Compound, System, Method, Remark, Result
pristine (100) surface of TiN, "reaction MoO2Cl2 → MoO2Cl* + Cl* at a full inhibitor layer of 1-hexyne (bound by BuCCH → C6H9* + ½ H2; 5.6 per nm²), 1.78 nm² cell, gas at 10 Pa", transition-state theory on rev-vdW-DF2//r2SCAN+rVV10, "not checked against measurements; from a constrained structure, not a true saddle; the top may be a constrained point on the way into the layer; with estimated vibrations", "log10 of the net rate per site in s⁻¹, ignoring competing reactions (250 °C) -4.9; log10 of the net rate per site in s⁻¹, ignoring competing reactions (400 °C) -3.9; log10 of the net rate per site in s⁻¹, ignoring competing reactions (550 °C) -3.2"
a-Al2O3 slab with 7.2 surface OH per nm², "reaction O-H* + InMe3 → O-InMe2* + CH4 (InMe3 = trimethylindium), 1.11 nm² cell, gas at 10 Pa", transition-state theory on optB88-vdW//r2SCAN+rVV10, r2SCAN+rVV10 missed its lab check on sticking probabilities; includes a surface proton's move; one patch of a glass that a learned potential made; the slab has a lower form; with estimated vibrations, "log10 of the net rate per site in s⁻¹, ignoring competing reactions (150 °C) 4.3; log10 of the net rate per site in s⁻¹, ignoring competing reactions (250 °C) 4.3; log10 of the net rate per site in s⁻¹, ignoring competing reactions (350 °C) 4.2; log10 of the net rate per site in s⁻¹, ignoring competing reactions (450 °C) 4.2"
a-HfO2 slab with 6.7 surface OH per nm², "reaction MoCl5 → MoCl4* + Cl* at a full inhibitor layer of bis(dimethylamino)dimethylsilane (bound by SiMe2(NMe2)2 + H* → SiC4H12N* + C2H7N; 1.7 per nm²), 1.19 nm² cell, gas at 10 Pa", transition-state theory on rev-vdW-DF2//r2SCAN+rVV10, "not checked against measurements; a higher saddle may lie on the way; a surface atom is drawn up, over an unknown barrier; an unconfirmed saddle; one patch of a glass that a learned potential made; the product can fall back, so it assumes a further step that takes 1 s; with estimated vibrations", "log10 of the net rate per site in s⁻¹, ignoring competing reactions (250 °C) -1.3; log10 of the net rate per site in s⁻¹, ignoring competing reactions (400 °C) -1.6; log10 of the net rate per site in s⁻¹, ignoring competing reactions (550 °C) -3.6"
a-Si3N4 with 4.3 NH2/nm² and 4.3 NH/nm², "reaction Ru(chd)(CO)3 → Ru(chd)(CO)2* + CO (Ru(chd)(CO)3 = tricarbonyl(1,3-cyclohexadiene)ruthenium) at a full inhibitor layer of acetylacetone (enol) (bound by Hacac + NH2* → C5H7O2* + NH3; 3.4 per nm²), 1.16 nm² cell, gas at 10 Pa", transition-state theory on optB88-vdW//r2SCAN+rVV10, "not checked against measurements; from a constrained structure, not a true saddle; its edge-sharing tetrahedra may be unusually reactive; one patch of a glass that a learned potential made; the final products' energy is unknown; the slab has a lower form; with estimated vibrations", "log10 of the net rate per site in s⁻¹, ignoring competing reactions (150 °C) -59.0; log10 of the net rate per site in s⁻¹, ignoring competing reactions (250 °C) -47.9; log10 of the net rate per site in s⁻¹, ignoring competing reactions (350 °C) -40.3"
clean (0001) surface of ruthenium, "reaction MoO2Cl2 → MoO2Cl* + Cl* at a full inhibitor layer of acetylacetone (enol) (bound by Hacac → C5H7O2* + ½ H2; 2.5 per nm²), 1.57 nm² cell, gas at 10 Pa", transition-state theory on optB88-vdW//r2SCAN+rVV10, "not checked against measurements; from a constrained structure, not a true saddle; other bonds change too; the product can fall back, so it assumes a further step that takes 1 s; the top may be a constrained point on the way into the layer; with estimated vibrations", "log10 of the net rate per site in s⁻¹, ignoring competing reactions (250 °C) -5.8; log10 of the net rate per site in s⁻¹, ignoring competing reactions (400 °C) -7.5; log10 of the net rate per site in s⁻¹, ignoring competing reactions (550 °C) -8.6"
clean (110) surface of tungsten, "reaction MoO2Cl2 → MoO2Cl* + Cl* at a full inhibitor layer of aniline (bound by aniline → C6H6N* + ½ H2; 2.0 per nm²), less one molecule per cell,, 1.48 nm² cell, gas at 10 Pa", transition-state theory on r2SCAN+rVV10, "not checked against measurements; an unconfirmed saddle; the product can fall back, so it assumes a further step that takes 1 s; with estimated vibrations", "log10 of the net rate per site in s⁻¹, ignoring competing reactions (250 °C) 4.1; log10 of the net rate per site in s⁻¹, ignoring competing reactions (400 °C) 3.5; log10 of the net rate per site in s⁻¹, ignoring competing reactions (550 °C) 2.9"
a-SiO2 slab with 4.1 surface OH per nm², "reaction MoF6 → MoF5* + F* at a full inhibitor layer of (dimethylamino)trimethylsilane (bound by SiMe3(NMe2) + H* → SiC3H9* + C2H7N; 2.8 per nm²), 1.45 nm² cell, gas at 10 Pa", transition-state theory on rev-vdW-DF2//r2SCAN+rVV10, "not checked against measurements; from a constrained structure, not a true saddle; includes a rearrangement of the surface; one patch of a glass that a learned potential made; the product can fall back, so it assumes a further step that takes 1 s; the slab has a lower form; with estimated vibrations", "log10 of the net rate per site in s⁻¹, ignoring competing reactions (250 °C) -18.5; log10 of the net rate per site in s⁻¹, ignoring competing reactions (400 °C) -17.1; log10 of the net rate per site in s⁻¹, ignoring competing reactions (550 °C) -16.2"
clean (110) surface of molybdenum, "reaction Mo(NMe2)4 → Mo(NMe2)3* + NMe2* (Mo(NMe2)4 = tetrakis(dimethylamido)molybdenum) at a full inhibitor layer of acetylacetone (enol) (bound by Hacac → C5H7O2* + ½ H2; 3.3 per nm²), less one molecule per cell,, 1.54 nm² cell, gas at 10 Pa", transition-state theory on optB88-vdW//r2SCAN+rVV10, "not checked against measurements; a product has no bond to the surface, and might desorb; a structure isn't fully relaxed; from a constrained structure, not a true saddle; the product can fall back, so it assumes a further step that takes 1 s; with estimated vibrations", "log10 of the net rate per site in s⁻¹, ignoring competing reactions (150 °C) -16.2; log10 of the net rate per site in s⁻¹, ignoring competing reactions (250 °C) -16.4; log10 of the net rate per site in s⁻¹, ignoring competing reactions (350 °C) -16.5"
a-TiO2 slab with 4.1 surface OH per nm², "reaction O-H* + MoCl5 → O-MoCl4* + HCl at a full inhibitor layer of 3-hexyne (bound by hexyne + H* → C6H11*; 2.7 per nm²), 1.46 nm² cell, gas at 10 Pa", transition-state theory on optB88-vdW//r2SCAN+rVV10, "not checked against measurements; from a constrained structure, not a true saddle; one patch of a glass that a learned potential made; with estimated vibrations", "log10 of the net rate per site in s⁻¹, ignoring competing reactions (250 °C) -0.7; log10 of the net rate per site in s⁻¹, ignoring competing reactions (400 °C) -0.9; log10 of the net rate per site in s⁻¹, ignoring competing reactions (550 °C) -1.0"
"Si(110), with one H on each top Si atom", "reaction Si-H* + BuSH → Si-SBu* + H2 (BuSH = butanethiol), 1.25 nm² cell, gas at 10 Pa", transition-state theory on ωB97M-V//r2SCAN+rVV10, r2SCAN+rVV10 missed its lab check on sticking probabilities; with estimated vibrations, "log10 of the net rate per site in s⁻¹, ignoring competing reactions (150 °C) -20.4; log10 of the net rate per site in s⁻¹, ignoring competing reactions (250 °C) -16.6; log10 of the net rate per site in s⁻¹, ignoring competing reactions (350 °C) -14.0; log10 of the net rate per site in s⁻¹, ignoring competing reactions (450 °C) -12.1"